First-principles data

Task: estimate the GGA-PBEsol result for the band of the Si-As stretch of AsH2 bonded to Si (mixed with the motion of the slab's own bonds; one mode per cell) at the reacting site after the step AsH3(g) → AsH2* + H* (at the two atoms of one dimer (bare Si and bare Sn)) on clean Si(001)-2×1 (2.4 nm² cell) (remark: not checked against measurements; the product may have lower forms; less sure, as it couples to atoms that were held).
Answer: IR intensity per cell with the field normal to the surface 1.0 km/mol

Task: estimate the GGA-PBEsol result for the band of the Si-O stretch of OH bonded to Si (mixed with the bend of OH bonded to Si; motion of the slab's own bonds; 5 modes per cell) at the reacting site before the step O-H* + Ir(EtCp)(cod) → O-Ir(cod)* + EtCpH (cod = 1,5-cyclooctadiene) on SiO2(101) (α-cristobalite, 4.9 single silanols/nm²) (1.6 nm² surface cell) (remark: not checked against measurements).
Answer: IR intensity per cell with the field normal to the surface 300 km/mol